At the MACE-MPA-0 (machine-learned potential) level, ZnPb4Se5 (R-3m) shows a C11 of 41.18 GPa, a C12 of 61.87 GPa, a C13 of 39.62 GPa, a C33 of 75.21 GPa and a C44 of 18.27 GPa.

At the HSE06 level, Ga4P3Bi (I-42m) shows a volume per atom of 23 Å³/atom.

According to LDA, a sheet of iron dichloride has an electronic density of states near the Fermi level (within about 0.2 eV) of 0.701 states/eV per atom, a DOS spin polarization near E_F of -100 % and a largest on-site spin moment of 3.431 Bohr magnetons.

At the r²SCAN level, Y2TiNiSi2 (P-4m2) shows a calculated density of 4.948 g/cc, an average nearest-neighbor distance of 2.670 angstrom, a lattice constant a of 3.988 angstrom, a c of 7.185 angstrom and a mean Ni-site bond distance (CN = 8) of 2.674 angstrom.

According to PET-OMAD-S (machine-learned potential), Lu2AsTe (P-3m1) has a compression modulus of 60 GPa.

According to r²SCAN, Ti2NbCu12 (I4/m) (at 5 GPa) has a ΔV/V of -2.831 %.

At the PBEsol level, VFeAs2 (Pmc21) (spins parallel) shows a lattice constant a of 3.284 angstrom, a cell parameter along the b axis of 6.111 angstrom, a c of 5.549 angstrom, a calculated density of 7.654 g/cc and an average nearest-neighbor distance of 2.370 angstrom.

According to PBEsol, silver monobromide (P6_3mc) (at 3 GPa) has a calculated E_g^dir of 0.838 eV. In the lab, AgBr (phase not stated) at ambient pressure shows a smallest direct gap of 4.44 eV (4.2 K, exciton peak plus binding energy, optical absorption).